Calculated properties

* Cs2RbI3 [P-3m1]: DFT (PBE) effective mass of electrons 0.30 m₀
* PbNb2O6 (lead niobium oxide) [P-31m]: PET-OMAD-S (machine-learned potential) frequency of the lowest Γ-point optical mode (negative values denote imaginary frequencies) -74.48 cm-1
* TiVC2 (titanium vanadium carbide) [P4/mmm]: DFT-LDA atomic volume 9 Å^3/atom
* Al2InN3 (aluminum indium nitride) [P-3m1]: DFT (PBE) calculated band gap 2.6 eV